{"formula": "Li2S(110)/Bi2O2Se(103) interface", "xc": "r²SCAN+rVV10", "work of interfacial separation [J m⁻²]": 0.705, "shortest nearest-neighbor distance across the interface [Å]": 1.89, "dipole potential step across the interface [eV]": -0.0843}
{"formula": "hexagonal Co(10-11)/ZnCl2(100) interface", "xc": "r²SCAN+rVV10", "remark": "this method failed a lab check: work of separation", "work of interfacial separation [J m⁻²]": 1.08}
{"formula": "Im-3m V(110) on P-6m2 WC(10-10)", "xc": "r²SCAN+rVV10", "work of interfacial separation [J m⁻²]": 7.07, "shortest nearest-neighbor distance across the interface [Å]": 1.87, "contact potential difference Φ(film) − Φ(substrate) [eV]": -0.473}
{"formula": "cubic CdSe(110)/MgTe2O5(001) interface", "xc": "r²SCAN+rVV10", "work of interfacial separation [J m⁻²]": 0.262, "shortest nearest-neighbor distance across the interface [Å]": 2.36, "dipole potential step across the interface [eV]": 0.766}